DFT results

BiInSn₂ [I4̄2d] / r²SCAN+rVV10 / elastic constant (C11) 53.3 GPa / elastic constant (C12) 32.7 GPa / elastic constant (C13) 31.8 GPa / elastic constant (C33) 55.1 GPa / elastic constant (C44) 20.9 GPa / elastic constant (C66) 21.7 GPa
Au₃Ba₂Sr₂ [I2₁3] / r2SCAN meta-GGA / reflectance (450 nm) 58 % / reflectance (550 nm) 68 % / reflectance (633 nm) 71 % / reflectance (650 nm) 71 %
Ga₃Ir₂Sc₃ [P6̄2m] / r2SCAN meta-GGA / mean Bader charge (Sc) 1.58 e / mean Bader charge (Ir) -1.81 e / mean Bader charge (Ga) -0.37 e
C₄H₈ClN₃O [P2₁/c] / r²SCAN+rVV10 / energy above hull 140 meV/atom / cohesive energy 4.38 eV/atom / density 1.56 g/cm³
Ba₃InLaSe₆ [R3̄c] / r²SCAN+rVV10 shifted to the HSE06 gap / theoretical onset above band gap 0.19 eV / onset of direct absorption at 10 per μm 3.12 eV / direct absorption at 589 nm 0.00 per μm / efficiency of an ideal solar cell 0.5 μm thick by direct absorption 9.4 %
Ba₂CuO₆Te [I4/mmm] / r2SCAN meta-GGA / shear modulus 65.1 GPa / Young's modulus 165 GPa / Poisson ratio 0.27 / density 6.85 g/cm³ / hydrostatic bulk modulus 112 GPa / universal anisotropy index 0.67
Cu₃F₅O [P1] / r2SCAN meta-GGA / electrons per atom (filled shells, Cu 3d) 9.0 / band centre from the Fermi level (filled shells, Cu 3d) -2.62 eV / electrons per atom (filled shells, O 2p) 5.0 / band centre from the Fermi level (filled shells, O 2p) -2.78 eV / electrons per atom (filled shells, F 2p) 5.7 / band centre from the Fermi level (filled shells, F 2p) -4.56 eV
AlIn₄Mg₂Sr [R3̄m] / r2SCAN meta-GGA / mean Bader charge (Sr) 1.35 e / mean Bader charge (Mg) 1.35 e / mean Bader charge (In) -1.05 e / mean Bader charge (Al) 0.16 e
Gd-211 (Gd211) / r2SCAN meta-GGA / net moment 0.00 μB per atom
La₂MnScSe₅ [Cmc2₁] / r2SCAN meta-GGA / mean Bader basin volume (La) 22.2 Å³ / mean Bader basin volume (Mn) 13.6 Å³ / mean Bader basin volume (Sc) 11.3 Å³ / mean Bader basin volume (Se) 30.7 Å³
Co₅Ni₂Pt [Pmmn] / r2SCAN meta-GGA / electrons per atom (filled shells, Co 3d) 7.7 / band centre from the Fermi level (filled shells, Co 3d) -2.81 eV / electrons per atom (filled shells, Ni 3d) 8.8 / band centre from the Fermi level (filled shells, Ni 3d) -2.33 eV / electrons per atom (filled shells, Pt 5d) 9.0 / band centre from the Fermi level (filled shells, Pt 5d) -4.39 eV
C₇H₂ClF₃O₂ [P2₁/c] / r²SCAN+rVV10 / volume 11.4 Å³ per atom
Cl₅La₄Ru [C2/m] / r²SCAN+rVV10 / permittivity at 633 nm (ε1) 6.8 / permittivity at 633 nm (ε2) 3.5
AsCrO₆Tl [C2] / r2SCAN meta-GGA / effective density of valence states at 300 K 5.2e+19 per cm³ / distance to the next valence band of its spin 0.55 eV / distance to the valence top of the other spin 1.22 eV
La₂MgSc [P4/mmm] / r2SCAN meta-GGA / electrons per atom (filled shells, La 5d) 2.7 / band centre from the Fermi level (filled shells, La 5d) -1.09 eV / electrons per atom (filled shells, La 4f) 0.1 / band centre from the Fermi level (filled shells, La 4f) -0.58 eV / electrons per atom (filled shells, Sc 3d) 1.6 / band centre from the Fermi level (filled shells, Sc 3d) -0.80 eV
HgNaO₄P [Cmcm] / r2SCAN meta-GGA / electron mass (along c) 0.20 m_e / electron mass (along b) 0.56 m_e / electron mass (along a) 0.77 m_e
La₈Rh₅Ru [I4̄] / r2SCAN meta-GGA / shear modulus 17.5 GPa / Young's modulus 48.0 GPa / Poisson ratio 0.37 / density 7.93 g/cm³ / hydrostatic bulk modulus 61.0 GPa / universal anisotropy index 0.44
AgBi₂Y [P4/nmm] / r²SCAN+rVV10 / interband ε2 (0.5 eV) 57 / interband ε2 (0.75 eV) 24 / interband ε2 (1 eV) 16 / interband ε2 (1.25 eV) 17 / interband ε2 (1.5 eV) 20 / interband ε2 (2 eV) 21
Li2SrPbSb2 [P-3m1] / r²SCAN+rVV10 / energy above hull 10 meV/atom / cohesive energy 3.06 eV/atom / density 5.80 g/cm³ / formation energy with spin-orbit coupling -0.734 eV/atom
MnO₆V₂Zr [P1] / r²SCAN+U / mean Bader charge (Mn) 1.54 e / mean Bader charge (Zr) 2.62 e / mean Bader charge (V) 1.95 e / mean Bader charge (O) -1.34 e
Ba₂BiCoO₅ [Cmc2₁] / r²SCAN+U / electron density of states mass 20 m_e / effective density of conduction states at 300 K 2.2e+21 per cm³ / distance to the next conduction band of its spin 0.00 eV / hole mass 9.0 m_e / hole density of states mass 10 m_e / effective density of valence states at 300 K 8.1e+20 per cm³
AuSbSe [Pca2₁] / r²SCAN+rVV10 / energy of formation -0.14 eV per atom
IrMgPt₂ [Cmmm] / r2SCAN meta-GGA / energy of formation -0.47 eV per atom
Al₄Co₅Nb [P4/mmm] / r2SCAN meta-GGA / energy of formation -0.45 eV per atom